Calculated properties

GGA-PBEsol predicts that CuGdOSe in #129 (+1.5% axial strain in the [100] direction) has a highest spin magnetic moment among all atomic sites of 6.830 μ_B, an elastic strain energy of 1.647 meV/atom and a uniaxial stress (+ tensile, − compressive) of 2.186 GPa. HSE predicts that the Nb-Cu compound Nb3Cu2 in #139 (at 4 gigapascals) has a DOS within ~0.2 eV of EF of 0.459 states/eV per atom. MS1 gives scandium aluminum tantalum oxide (ScAlTa2O8) in #65 a computed VBM–CBM gap of 2.65 eV. r²SCAN gives CdRb2F2Br2 in #139 a crystal density of 4.474 g/cc, a mean nearest-neighbor separation of 2.631 angstrom, an a-axis lattice constant of 4.674 angstrom, a c of 16.35 angstrom and an average Br-site bond length (first coordination sphere) of 2.676 angstrom.